Within r2SCAN+rVV10 shifted to the HSE06 gap, C18H11BF2N2O2 in P21 is found to have a calculated E_onset − Eg of 0.03 eV, a direct absorption onset at α = 10 μm⁻¹ of 2.45 eV, a direct absorption coefficient at 589 nm of 0.00 per μm and a maximum theoretical PV efficiency for a 0.5-micrometer-thick absorber (direct absorption only) of 13.7 %.
Within r2SCAN, intermetallic Fe5Co3 in No. 47 is found to have a plasma energy ħω_p of 6.06 eV, an RMS Fermi velocity of 7.33 ×10⁵ m/s, a ρλ of 12.7 ×10⁻¹⁶ Ω m², a minimum unscreened plasma frequency of 6.02 eV, a maximum plasma energy ħω_p of 6.11 eV and a figure of merit ρλ along the optimal transport axis of 11.9 ×10⁻¹⁶ Ω m².
Y2Hf2O5Se2 in I4/mmm was studied in r2SCAN, where its valence-band separation Ev1 − Ev2 equals 0.00 eV.
Within r2SCAN, V2MoGe in P42/mmc is found to have a reflectance (λ = 450 nm) of 58 %, a reflectance (λ = 550 nm) of 61 %, a reflectance (λ = 633 nm) of 61 % and a reflectance (λ = 650 nm) of 60 %.
LaMg3Ni in P21/m was studied in r2SCAN, where its L* (CIELAB colour) equals 83, its CIE 1976 a* coordinate equals 1, its CIELAB yellow-blue coordinate b* equals 1 and its CIE 1976 a,b chroma equals 1.
Within r2SCAN+rVV10, AcSeI in No. 129 is found to have an E above hull of 57 meV per atom, a cohesive energy of the solid of 4.75 eV atom⁻¹, a theoretical density of 6.40 g/cc and a formation energy per atom including spin-orbit coupling of -2.072 eV atom⁻¹.
the calcium indium arsenide CaIn2As2 in No. 194 was studied in r2SCAN+rVV10, where its magnitude of CQ(In) equals 193 MHz, its In NQR frequency ν_NQR (highest line) equals 32.2 MHz, its electric field gradient Vzz at As equals -4.99 ×10²¹ V/m², its EFG asymmetry (As) equals 0.00, its magnitude of CQ(As) equals 37.5 MHz and its As NQR frequency ν_NQR (highest line) equals 18.8 MHz.
Within r2SCAN, the lanthanum rhenium oxide La4Re6O19 in No. 197 (remark: metallic, and in good metals electrons carry most of the heat) is found to have a Pugh's ratio B/G of 2.01, a vl of 5.01 km/s, a transverse elastic wave velocity vt of 2.74 km/s, an average speed of sound of 3.06 km/s, a Debye temperature TD of 389 K and a minimum lattice thermal conductivity of 1.1 W/m-K.
WK2O3S in No. 12 was studied in r2SCAN shifted to the HSE06 gap, where its direct absorption onset at α = 1 μm⁻¹ equals 4.81 eV, its calculated E_onset − Eg equals 0.18 eV, its direct absorption onset at α = 10 μm⁻¹ equals 4.98 eV, its direct absorption coefficient at 589 nm equals 0.00 per μm and its maximum theoretical PV efficiency for a 0.5-micrometer-thick absorber (direct absorption only) equals 0.0 %.
Within r2SCAN+U, the barium yttrium iron oxide BaYFe2O5 in No. 51 is found to have an electric field gradient Vzz at Ba of 7.80 ×10²¹ V/m², an EFG asymmetry (Ba) of 0.24, a magnitude of CQ(Ba) of 44.5 MHz, a Ba NQR frequency ν_NQR (highest line) of 22.5 MHz, an electric field gradient Vzz at Y of -2.05 ×10²¹ V/m² and an EFG asymmetry (Y) of 0.80.
Within r2SCAN+rVV10, NiP2Se6 in No. 5 is found to have a single-crystal elastic constant C44 of 3.3 GPa, a single-crystal elastic constant C55 of 7.8 GPa, a single-crystal elastic constant C66 of 27.2 GPa, a single-crystal elastic constant C15 of -1.0 GPa, a single-crystal elastic constant C25 of -0.7 GPa and a single-crystal elastic constant C35 of 0.0 GPa.
Within r2SCAN shifted to the HSE06 gap, BaSnAs2O8 in No. 147 is found to have a static index of refraction (electronic only) of 1.75, an electronic part of the relative permittivity (εel) of 3.08, a 589 nm refractive index of 1.78, a double refraction at long wavelengths of 0.014, a refractive-index anisotropy at 589 nm of 0.015 and an Abbe number of 48.
intermetallic Rh6Zn5Al in No. 65 was studied in r2SCAN, where its Rh 4d PDOS at EF (states/eV/Rh atom) equals 0.57, its Zn 3d PDOS at EF (states/eV/Zn atom) equals 0.020 and its Al 3p PDOS at EF (states/eV/Al atom) equals 0.19.
Within r2SCAN, the scandium tin carbide Sc9Sn3C2 in No. 164 is found to have a N(EF) including spin-orbit coupling of 0.69 per eV per atom.
the rubidium platinum sulfide Rb2Pt3S4 in No. 69 was studied in r2SCAN+rVV10 shifted to the HSE06 gap, where its refractive index n along [100] at λ = 589 nm equals 2.73, its n (E ∥ b, λ = 589 nm) equals 2.75 and its c-axis refractive index at 589 nm equals 2.67.
Within r2SCAN, CrCu3Te2S2 in No. 35 is found to have a N(EF) including spin-orbit coupling of 0.27 per eV per atom.
FeCaTeO6 in No. 163 was studied in r2SCAN+U, where its ⟨V_Bader⟩(Ca) equals 12.4 Å³, its ⟨V_Bader⟩(Fe) equals 6.9 Å³, its ⟨V_Bader⟩(Te) equals 8.5 Å³ and its ⟨V_Bader⟩(O) equals 14.4 Å³.
Within r2SCAN, TmRu2Si2 in I4/mmm is found to have a Tm 5d PDOS at EF (states/eV/Tm atom) of 0.54, a Ru 4d PDOS at EF (states/eV/Ru atom) of 0.49 and a Si 3p PDOS at EF (states/eV/Si atom) of 0.17.
Within r2SCAN, BiZn2ScO6 in R3 is found to have a single-crystal elastic constant C15 of 3.0 GPa.
the radium silver bromide RaAgBr3 in No. 12 was studied in r2SCAN+SOC, where its spin splitting of the valence band equals 0.00 meV, its spin-splitting parameter α of the valence band equals 0.00 eV Å, its conduction-band spin splitting equals 0.00 meV and its spin-splitting coefficient αCB equals 0.00 eV Å.
Within r2SCAN, Zr5Ge3N in No. 193 is found to have an average partial charge on zirconium by Bader partitioning of 1.42 e, an average partial charge on germanium by Bader partitioning of -1.75 e and an average partial charge on nitrogen by Bader partitioning of -1.82 e.
VKBrCl6 in No. 5 was studied in r2SCAN+rVV10, where its electron effective mass me* at 11° from a equals 8.0 m0 and its electron effective mass in a direction tilted 11 degrees from the perpendicular to the ab plane equals 26 m0.
Within r2SCAN+rVV10, C15H13Br4NO4 in No. 2 is found to have a per-atom electron population of the occupied N(2p) states of 3.5, a centre of gravity of the occupied N 2p states with respect to the top of the valence band of -3.61 eV, a per-atom electron population of the occupied Br(4p) states of 5.0 and a centre of gravity of the occupied Br 4p states with respect to the top of the valence band of -2.33 eV.
Within r2SCAN, Ta4GeC2P in No. 187 is found to have an unscreened free-electron (Drude) plasma energy of 4.32 eV, a smallest eigenvalue of the unscreened plasma frequency tensor of 4.26 eV, a lowest plasmon frequency of 22.09 eV, a solar absorptance of an opaque sample of 43 %, a luminous transmittance of a 10 nm thick film of 22 % and a width of the hyperbolic region of 0.00 eV.
Within r2SCAN+U, MgFe4P4O16 in No. 2 is found to have an electron effective mass along [100] of 9.4 m0.
Within r2SCAN, Cu8AuZn4 in Pmm2 is found to have a reflectance (λ = 450 nm) of 59 %, a reflectance (λ = 550 nm) of 70 %, a reflectance (λ = 633 nm) of 80 % and a reflectance (λ = 650 nm) of 81 %.
Within r2SCAN, intermetallic CaInGa3 in No. 31 is found to have an ε2^inter(0.5 eV) of 39, an ε2^inter(0.75 eV) of 49, an ε2^inter(1 eV) of 42, an ε2^inter(1.25 eV) of 48, an ε2^inter(1.5 eV) of 46 and an ε2^inter(2 eV) of 37.
the calcium nickel phosphide Ca2Ni6P3 in No. 189 was studied in r2SCAN, where its absorption cross section per unit volume of a small sphere in water from 400 to 700 nm equals 22 μm²/μm³ and its absorption cross section per unit volume of a small sphere in water from 700 to 1350 nm equals 4.7 μm²/μm³.
intermetallic CaMg3Pd2 in No. 191 was studied in r2SCAN, where its average partial charge on calcium by Bader partitioning equals 1.36 e, its average partial charge on magnesium by Bader partitioning equals 1.32 e and its average partial charge on palladium by Bader partitioning equals -2.66 e.
Within r2SCAN+rVV10, intermetallic Mg2Sn2Bi in No. 11 is found to have an electric field gradient Vzz at Bi of 18.6 ×10²¹ V/m², an EFG asymmetry (Bi) of 0.63, a magnitude of CQ(Bi) of 189 MHz and a Bi NQR frequency ν_NQR (highest line) of 30.5 MHz.
Within r2SCAN, LaNa2AtO6 in No. 148 is found to have a magnitude of CQ(La) of 25.7 MHz, a La NQR frequency ν_NQR (highest line) of 5.51 MHz, an electric field gradient Vzz at At of -1.37 ×10²¹ V/m², an EFG asymmetry (At) of 0.00, an electric field gradient Vzz at O of 14.3 ×10²¹ V/m² and an EFG asymmetry (O) of 0.04.
Mg5AgGa2 in Pbam was studied in r2SCAN, where its volume equals 19.3 Å3/atom.